Calculated properties

ordered HgSe₀.₁₂₅Te₀.₈₇₅ in Pmm2, orthorhombic, -1.2% (001) biaxial strain by r2SCAN → energy relative to the unstrained structure 1.130 meV/atom, mean biaxial stress (tension positive) -0.446 GPa
β-tridymite SiO2 in P63/mmc, +2.4% shear strain between [1-100] and [0001] by non-SCC DFTB (tight binding) → energy relative to the unstrained structure 1.385 meV/atom, σ_shear 1.140 GPa
Li2TiF6 in P42/mnm, +2.4% biaxial strain in the (100) plane, other dimensions held by PET-MAD-S 1.6 (machine-learned potential) → energy relative to the unstrained structure 4.534 meV/atom, mean biaxial stress (tension positive) 2.705 GPa
Pd₅Ni₄ in Immm, orthorhombic, uniaxial strain ∥ [100]: +2%, transverse dimensions constant by MEAM (force field) → energy relative to the unstrained structure 4.443 meV/atom, uniaxial normal stress (compression negative) 5.148 GPa